Simulation summary

compound & case & theory & remark & Bader net charge on the adsorbed molecule or its fragments [e] & adsorption-induced vacuum level shift [eV] & adsorbate magnetic moment, Hirshfeld spin analysis, magnitude [μ_B] \\
\hline
adsorbed O2 on bare amorphous InGaZnO4 & molecular adsorbate, areal density 0.86 nm⁻² & r²SCAN+rVV10 & one small patch, and a learned potential made the glass & -0.01 & -0.18 & 1.93 \\